First-principles data

Be₁₃Np in Fm3̄c, (100) surface, Np-terminated, with 2 Be beneath and, on the other side, terminated by 2 Be, with 2 Be and 5 Be beneath
functional: DFT-r2SCAN
average surface energy: 2.32 J/m^2
mean tensile surface stress averaged over in-plane directions: 1.8 N/m

Ru₂S₃Se in P2₁, (100) surface, SeS-terminated, with 2 Ru beneath and, on the other side, terminated by 2 S, with Ru beneath
functional: DFT-r2SCAN
average surface energy: 1.18 J/m^2
occupied surface-state energy referenced to the valence band top: 0.26 eV
mean tensile surface stress averaged over in-plane directions: 0.3 N/m

Mg₁₇Sr₂ in P6₃/mmc, (101̄1) surface, terminated by 3 Mg, with Sr beneath and, on the other side, Sr-terminated, with 2 Mg beneath
functional: DFT-r2SCAN
average surface energy: 0.77 J/m^2
mean tensile surface stress averaged over in-plane directions: 0.3 N/m

Cd₂Te₃Zn in Cc, (331̄) surface, Cd2Te3Zn-terminated, with Cd2Te3Zn beneath
functional: r²SCAN+rVV10
average surface energy: 0.39 J/m^2
mean tensile surface stress averaged over in-plane directions: 0.2 N/m

As₂BaSr in P6̄2m, (101̄1) surface, terminated by half a layer of Sr, with BaAs beneath
functional: r²SCAN+rVV10
average surface energy: 0.77 J/m^2
occupied surface-state energy referenced to the valence band top: 0.40 eV
mean tensile surface stress averaged over in-plane directions: 0.4 N/m

Al₃N₄Ti in Pm3̄m, (210) surface, terminated by TiN (out of AlTiN₂), with Al₂N₂ beneath and, on the other side, terminated by AlN (out of AlTiN₂), with Al₂N₂ beneath
functional: DFT-r2SCAN
average surface energy: 2.20 J/m^2
mean tensile surface stress averaged over in-plane directions: 2.5 N/m

8H-carborundum, (101̄1) surface, SiC-terminated, with C beneath and, on the other side, SiC-terminated, with Si beneath
functional: DFT-r2SCAN
average surface energy: 3.72 J/m^2
mean tensile surface stress averaged over in-plane directions: 0.9 N/m
measured: SiC (hexagonal, P63mc): mean surface energy 3 J/m²

Al₃Cu₂Hf₃Ir in P6̄2m, (0001) surface, Cu₂Al₃-terminated, with Hf₃Ir beneath and, on the other side, Hf₃Ir-terminated, with Cu₂Al₃ beneath
functional: DFT-r2SCAN
average surface energy: 2.28 J/m^2
mean tensile surface stress averaged over in-plane directions: 2.2 N/m

Cu₂DyGaO₇Sr₂ in Ima2, (310) surface, Cu-terminated, with Ga beneath and, on the other side, Cu-terminated, with SrO₂ beneath
functional: DFT-r2SCAN
average surface energy: 1.32 J/m^2
mean tensile surface stress averaged over in-plane directions: 0.1 N/m

YRu2RhB2 in Cmmm, (110) surface, ending in B over RuRh and, on the other side, ending in YRu over B
functional: DFT-r2SCAN
average surface energy: 2.32 J/m^2
mean tensile surface stress averaged over in-plane directions: 0.3 N/m

BeCdSi2P4 in I-4, (001) surface, ending in half a plane of P over CdSi and, on the other side, ending in half a plane of P over BeSi
functional: DFT-r2SCAN
average surface energy: 1.21 J/m^2
occupied surface-state energy referenced to the valence band top: 0.42 eV
depth of empty surface states below the conduction band minimum: 0.80 eV
mean tensile surface stress averaged over in-plane directions: 1.4 N/m

CoNi₃ in Pmmm, (001) surface, Ni-terminated, with Co beneath and, on the other side, Ni-terminated, with Ni and Co beneath
functional: DFT-r2SCAN
average surface energy: 2.56 J/m^2
mean tensile surface stress averaged over in-plane directions: 1.8 N/m